Simulation summary

Within PBEsol on r²SCAN geometries, one impact of a neutral 25 eV Ar atom on F-terminated Si(100)-(2×1) (one F per dimer atom) (incident along the normal, aimed at a point 0.1 Å from the highest Si atom, on a line that passes 0.59 Å from F 1.5 Å above the top and 0.10 Å from Si at the top, slab at 0 K, at the moment of the greatest force on the projectile) (remark: not checked against measurements; one trajectory, not a mean) is found to have a system potential energy measured from that of the unperturbed target and the free projectile of 8.12 eV.